Simulation summary

## wurtzite AlN with Zn on 8.33% of the cation sites and O on 8.33% of the anion sites, stress-free, one quasi-random Al44Zn4N44O4 cell, uniform polarization reversal through the layered hexagonal structure
r2SCAN meta-GGA results
remark: not checked against measurements
transition-state energy for polarization switching, relative to the initial polar state: 235.1 meV per formula unit
end-point energy difference of the switching path (final minus initial) at fixed dopant arrangement: 8.5 meV per formula unit

## polar orthorhombic (Pca21) Hf0.5Zr0.5O2 with Ga on 12.5% of the cation sites and Nb on 12.5% of the cation sites, stress-free, one quasi-random Hf12Zr12Ga4Nb4O64 cell, uniform polarization reversal with the polar and spacer layers swapping roles
DFT (PBEsol) results
remark: not checked against measurements; another path to the same state is lower
transition-state energy for polarization switching, relative to the initial polar state: 38.6 meV per formula unit

## ZrO₂:Ca (Pca2₁, 3.12% cation-site substitution, 1.56% of O sites vacant for charge balance), (001) thin film, in-plane biaxial strain 0%, one Zr₃₁CaO₆₃ quasirandom supercell, homogeneous ferroelectric switching along the polar/spacer layer-exchange path
DFT-LDA results
remark: not checked against measurements
transition-state energy for polarization switching, relative to the initial polar state: 40.5 meV per formula unit
end-point energy difference of the switching path (final minus initial) at fixed dopant arrangement: 20.0 meV per formula unit
½ΔP on switching, c-axis component: 51.6 μC cm⁻²

## Mg-Zr co-doped wurtzite GaN with 25% Mg and 25% Zr on the cation sites, zero stress, single Ga₂₄Mg₁₂Zr₁₂N₄₈ SQS, lowest-energy unconstrained switching path found, 48 f.u. reversed
r2SCAN meta-GGA results
remark: not checked against measurements
transition-state energy for polarization switching, relative to the initial polar state: 68.5 meV per formula unit